Calculated properties

Within rev-vdW-DF2, atomic H on the Ru(10-11) surface (the most weakly bound atom of an adsorbed layer of 15.1 H atoms/nm² (10 per cell), with the others left on the surface, most stable site) is found to have a z(H) − z(top atoms of clean surface) of 0.91 angstrom, a nearest-neighbor H–Ru distance of 1.89 angstrom, a shortest distance from this hydrogen atom to another hydrogen atom of the layer of 2.50 angstrom and a net Bader charge of H of -0.20 e.
subsurface interstitial H under the Mo(111) surface (the most weakly bound atom of an adsorbed layer of 9.7 H atoms/nm² (5 per cell), with the others left on the surface, most stable site up to 2.15 Å deep) was studied in rev-vdW-DF2, where its z(H) − z(top atoms of clean surface) equals -2.84 angstrom, its nearest-neighbor H–Mo distance equals 1.84 angstrom, its shortest distance from this hydrogen atom to another hydrogen atom of the layer equals 3.14 angstrom and its net Bader charge of H equals -0.47 e.